Calculated properties

Task: estimate the DFT-r2SCAN result for the point defect Ni_i in cubic MoW [Fd-3m, No. 227].
Answer: binding energy of a single interstitial Ni atom -6.13 eV, volume change on inserting one Ni atom 18.0 Å3 and net cell magnetic moment change ΔM for one added Ni atom 0.00 μB

Q: What does r2SCAN+rVV10 give for the point defect Ni_i in rhombohedral Zn4TeSe3 [R3m, No. 160]?
A: The binding energy of a single interstitial Ni atom is -1.72 eV, the volume change on inserting one Ni atom is 6.6 Å3 and the net cell magnetic moment change ΔM for one added Ni atom is 0.00 μB.

Q: What does DFT-r2SCAN give for the point defect Ni_i in orthorhombic MgSiN2?
A: The binding energy of a single interstitial Ni atom is -4.80 eV, the volume change on inserting one Ni atom is 13.3 Å3 and the net cell magnetic moment change ΔM for one added Ni atom is 0.00 μB.

Q: What does DFT-r2SCAN give for interstitial Ni in orthorhombic Fe3B [Pnma] (remark: with one B atom pushed out of its site, with the framework broken)?
A: The binding energy of a single interstitial Ni atom is -2.69 eV.

Q: What does DFT-r2SCAN give for the point defect Ni_i in orthorhombic Ti2GeSi3 [C222_1, No. 20]?
A: The binding energy of a single interstitial Ni atom is -0.40 eV, the volume change on inserting one Ni atom is 16.7 Å3 and the net cell magnetic moment change ΔM for one added Ni atom is 0.00 μB.

Q: What does DFT-r2SCAN give for interstitial Ni in Zr4C3N [R-3m]?
A: The binding energy of a single interstitial Ni atom is -4.25 eV, the volume change on inserting one Ni atom is 13.8 Å3 and the net cell magnetic moment change ΔM for one added Ni atom is 0.00 μB.

Q: What does r2SCAN+rVV10 give for the point defect Ni_i in cubic AlIn7P8 [F-43m, No. 216]?
A: The binding energy of a single interstitial Ni atom is -1.20 eV, the volume change on inserting one Ni atom is 3.5 Å3 and the net cell magnetic moment change ΔM for one added Ni atom is 0.00 μB.

Q: What does r2SCAN+U give for interstitial Ni in Sr11LaFe6Mo6O36 [P1]?
A: The binding energy of a single interstitial Ni atom is -3.24 eV, the volume change on inserting one Ni atom is 16.2 Å3 and the net cell magnetic moment change ΔM for one added Ni atom is -2 μB.

Task: estimate the DFT-r2SCAN result for the point defect Ni_i in tetragonal Cu8Si [I4/mmm, No. 139] (remark: with the framework broken).
Answer: binding energy of a single interstitial Ni atom -2.21 eV

Task: estimate the DFT-r2SCAN result for the point defect Ni_i in Al2CaO4-II.
Answer: binding energy of a single interstitial Ni atom -3.17 eV, volume change on inserting one Ni atom 11.1 Å3 and net cell magnetic moment change ΔM for one added Ni atom 0.00 μB

Task: estimate the DFT-r2SCAN result for the point defect Ni_i in orthorhombic GaNaO2 [Pbca, No. 61].
Answer: binding energy of a single interstitial Ni atom -2.95 eV, volume change on inserting one Ni atom 9.5 Å3 and net cell magnetic moment change ΔM for one added Ni atom 0.00 μB

Q: What does revTPSS give for the point defect Ni_i in orthorhombic TaTiSi [Fddd, No. 70]?
A: The binding energy of a single interstitial Ni atom is -2.09 eV, the volume change on inserting one Ni atom is 11.5 Å3 and the net cell magnetic moment change ΔM for one added Ni atom is 0.00 μB.

Q: What does DFT-r2SCAN give for interstitial Ni in ZrAl4C4 [P-3m1]?
A: The binding energy of a single interstitial Ni atom is -1.56 eV, the volume change on inserting one Ni atom is 5.1 Å3 and the net cell magnetic moment change ΔM for one added Ni atom is 0.00 μB.

Q: What does DFT-r2SCAN give for the point defect Ni_i in monoclinic Nb2O3 [C2/c, No. 15] (remark: in a cell of 20 atoms)?
A: The binding energy of a single interstitial Ni atom is -3.38 eV and the volume change on inserting one Ni atom is 10.5 Å3.

Task: estimate the r2SCAN+rVV10 result for the point defect Ni_i in monoclinic Hg2MgTe3 [Cc, No. 9].
Answer: binding energy of a single interstitial Ni atom -1.61 eV, volume change on inserting one Ni atom 3.2 Å3 and net cell magnetic moment change ΔM for one added Ni atom 0.00 μB

Q: What does DFT-r2SCAN give for interstitial Ni in Hf3N [R-3c]?
A: The binding energy of a single interstitial Ni atom is -0.85 eV, the volume change on inserting one Ni atom is 13.6 Å3 and the net cell magnetic moment change ΔM for one added Ni atom is 0.00 μB.

Task: estimate the DFT-PBEsol result for the point defect Ni_i in rhombohedral AlInO2 [R-3m, No. 166] (remark: may include the filling of a band).
Answer: binding energy of a single interstitial Ni atom -2.16 eV

Q: What does DFT-r2SCAN give for the point defect Ni_i in orthorhombic BeSiN2 [Pna2_1, No. 33]?
A: The binding energy of a single interstitial Ni atom is -6.08 eV, the volume change on inserting one Ni atom is 15.2 Å3 and the net cell magnetic moment change ΔM for one added Ni atom is 0.00 μB.